Calculated properties

Within rev-vdW-DF2, CH3CH(a) → CH3(a) + CH(a), TiN(100), N/Ti termination (remark: this method missed its lab check) is found to have a forward barrier Ea,fwd, referenced to the adsorbed reactant of 1.34 eV.

the reaction Rh(C2H4)2(Cp)* → Rh(cyclo[CCHCHCHCH])(C2H4)2* + H* on Rh(111) precovered with 12.7 H per nm² (1.57 nm² cell) was studied in RPBE//rev-vdW-DF2 (remark: the reactant is unbound in this method, so this means little), where its forward barrier Ea,fwd, referenced to the adsorbed reactant equals 0.34 eV.

the reaction BF* → B* + F* on Ir(211) was studied in rev-vdW-DF2 (remark: this method missed its lab check; the barrier may be too low, as DFT didn't follow the whole path), where its forward barrier Ea,fwd, referenced to the adsorbed reactant equals 1.66 eV.

the reaction CH3C(C)CHC(C)CH3* → CH3C(C)CHC(C)CH2* + H* on Ru(0001) precovered with 3.9 O per nm² (1.02 nm² cell) was studied in RPBE//rev-vdW-DF2 (remark: the layer rearranges into a higher form than its reference, and a lower one may exist), where its forward barrier Ea,fwd, referenced to the adsorbed reactant equals 1.25 eV, its reverse activation energy relative to the separately adsorbed products equals 0.48 eV and its TS energy shift, covered minus clean surface, gas-referenced equals 0.88 eV.

B–F bond scission in adsorbed BF on Mo(321) with a B precoverage of 23.4 × 10^14 cm⁻² (1.11 nm² cell) was studied in r2SCAN+rVV10//rev-vdW-DF2 (remark: the same calculation in rev-vdW-DF2 missed its lab check on clean surfaces' barriers; the layer has a lower arrangement that the search missed), where its forward barrier Ea,fwd, referenced to the adsorbed reactant equals 1.19 eV and its TS energy shift, covered minus clean surface, gas-referenced equals 0.96 eV.

Within rev-vdW-DF2, the elementary step H2O* → OH* + H* at the Al/Sc-terminated (111) surface of Al3Sc (remark: this method missed its lab check) is found to have a forward barrier Ea,fwd, referenced to the adsorbed reactant of 0.69 eV and an apparent activation energy relative to the gas-phase reactant of -0.07 eV.

Within rev-vdW-DF2, the dissociation of adsorbed NH3 into adsorbed NH2 and H on Mo/Si-terminated tetragonal MoSi2(110) (remark: this method missed its lab check) is found to have a forward barrier Ea,fwd, referenced to the adsorbed reactant of 1.57 eV and an apparent activation energy relative to the gas-phase reactant of 0.36 eV.

Within rev-vdW-DF2, the reaction Cu(hfac)2* → Cu(CF3C(O)CC(CF3)O)(hfac)* + H* on Al-terminated θ-CuAl2(001) precovered with 2.7 CH3 per nm² (1.83 nm² cell, hfac: hexafluoroacetylacetonate) (remark: this method missed its lab check on clean surfaces' barriers; the surface itself rearranges; it may split as it lands; the barrier may be too high, as the path starts above the reactants' lowest state) is found to have a forward barrier Ea,fwd, referenced to the adsorbed reactant of 2.61 eV.

Within RPBE//rev-vdW-DF2, CFCO(ads) → CCO(ads) + F(ads) on the Cu(111) surface is found to have a forward barrier Ea,fwd, referenced to the adsorbed reactant of 0.25 eV.

the elementary step MoOBr2* + * → MoBr2* + O* on Mo5Si3(110) with Si termination was studied in RPBE//rev-vdW-DF2 (remark: the saddle has no imaginary mode on a rigid slab; the barrier may be too low, as DFT didn't follow the whole path; the top lies below the separated reactants or products), where its forward barrier Ea,fwd, referenced to the adsorbed reactant equals -0.07 eV.

the surface reaction Ta(CH3O)2(NH)* → Ta(CH3O)(NH)* + CH3O* on the N termination of ε-phase TaN(10-11) was studied in RPBE//rev-vdW-DF2 (remark: an earlier saddle may be higher), where its forward barrier Ea,fwd, referenced to the adsorbed reactant equals 1.22 eV.

BF2(ads) → BF(ads) + F(ads) on the W(110) surface was studied in r2SCAN+rVV10//rev-vdW-DF2 (remark: the same calculation in rev-vdW-DF2 missed its lab check), where its forward barrier Ea,fwd, referenced to the adsorbed reactant equals 0.28 eV.

the reaction AlBrCl* → AlCl* + Br* on Al-terminated Al3Ti(110) was studied in optB88-vdW//rev-vdW-DF2 (remark: the same calculation in rev-vdW-DF2 missed its lab check; the top lies below the separated reactants or products), where its forward barrier Ea,fwd, referenced to the adsorbed reactant equals 0.29 eV.

Rh(C2H5)(a) → Rh(a) + C2H5(a) on the RhAl(110) surface terminated by both Al and Rh was studied in optB88-vdW//rev-vdW-DF2 (remark: the same calculation in rev-vdW-DF2 missed its lab check), where its forward barrier Ea,fwd, referenced to the adsorbed reactant equals 0.83 eV.

the reaction Ni(Cp)* → Ni(cyclo[CCHCHCHCH])* + H* on Ni/Si-terminated NiSi(111) was studied in RPBE//rev-vdW-DF2 (remark: a much lower path may exist), where its forward barrier Ea,fwd, referenced to the adsorbed reactant equals 1.89 eV.

Within rev-vdW-DF2, the reaction SiBr2I* → SiBrI* + Br* on Si-terminated C49-TiSi2(021) (axes a < c < b) (remark: this method missed its lab check; the surface itself rearranges; a bond is so stretched that an adsorbate may be little more than its pieces; the barrier may be far too high, as the path may not begin at the reactant's lowest pose) is found to have a forward barrier Ea,fwd, referenced to the adsorbed reactant of 0.70 eV.

Within RPBE//rev-vdW-DF2, the elementary step Ta(CH3)* + * → Ta(CH2)* + H* on Al3Ta(110) with Al termination (remark: the barrier may be too low, as DFT didn't follow the whole path) is found to have a forward barrier Ea,fwd, referenced to the adsorbed reactant of 0.80 eV.

Within rev-vdW-DF2, CH3CH(C)NCHC(ads) → CH3C(C)NCHC(ads) + H(ads) on the Ni(111) surface (remark: this method missed its lab check) is found to have a forward barrier Ea,fwd, referenced to the adsorbed reactant of 0.55 eV.

CCCCC* dissociation to CCC* + C2* on Mo3Si(110)-Si was studied in r2SCAN+rVV10//rev-vdW-DF2 (remark: the same calculation in rev-vdW-DF2 missed its lab check; the barrier may be far too high, as the path may not begin at the reactant's lowest pose), where its forward barrier Ea,fwd, referenced to the adsorbed reactant equals 1.60 eV.

the elementary step CH3N* → CH2N* + H* at the Al/Ir-terminated (110) surface of IrAl was studied in optB88-vdW//rev-vdW-DF2 (remark: the same calculation in rev-vdW-DF2 missed its lab check), where its forward barrier Ea,fwd, referenced to the adsorbed reactant equals 0.88 eV.

the elementary step SiFI3* + * → SiFI2* + I* on NbSi2(10-12) with Si termination was studied in RPBE//rev-vdW-DF2 (remark: the reactant is unbound in this method, so this means little), where its forward barrier Ea,fwd, referenced to the adsorbed reactant equals 0.00 eV.

Within rev-vdW-DF2, the reaction CHCHCCHCH* → CHCHC* + C2H2* on Ni-terminated δ-Ni2Si(100) (axes b < a < c) (remark: this method missed its lab check) is found to have a forward barrier Ea,fwd, referenced to the adsorbed reactant of 1.37 eV.

CH3CH2CH(ads) → CH3CH2C(ads) + H(ads) on TiSi(210) (Si termination, b < c < a setting) was studied in optB88-vdW//rev-vdW-DF2 (remark: the same calculation in rev-vdW-DF2 missed its lab check), where its forward barrier Ea,fwd, referenced to the adsorbed reactant equals 0.97 eV.

SiH3OC(CH3)(CHC(CH3)(O))(a) fragmentation to acac(a) + SiH3(a) on (111)-oriented CoSi2 with a terminating layer of Si (acac: acetylacetonate) was studied in rev-vdW-DF2 (remark: this method missed its lab check; a lower, chelated state may have been missed), where its forward barrier Ea,fwd, referenced to the adsorbed reactant equals 0.69 eV.

CH2NH2* dissociation to CHNH2* and H* on the Mo/N termination of β-Mo2N(001) was studied in r2SCAN+rVV10//rev-vdW-DF2 (remark: the same calculation in rev-vdW-DF2 missed its lab check; the program warned about an electronic state), where its forward barrier Ea,fwd, referenced to the adsorbed reactant equals 0.76 eV.

the reaction Al(acac)(CH3)2* → Al(acac)(CH3)* + CH3* on Al/Co-terminated CoAl(110) (acac: acetylacetonate) was studied in rev-vdW-DF2 (remark: this method missed its lab check; the program warned about an electronic state), where its forward barrier Ea,fwd, referenced to the adsorbed reactant equals 0.25 eV and its apparent activation energy relative to the gas-phase reactant equals -1.77 eV.

surface decomposition of CH2N* to HCN* + H* on the Si termination of tetragonal-phase WSi2(112) was studied in optB88-vdW//rev-vdW-DF2 (remark: the same calculation in rev-vdW-DF2 missed its lab check; the barrier may be too low, as DFT didn't follow the whole path), where its forward barrier Ea,fwd, referenced to the adsorbed reactant equals 1.37 eV.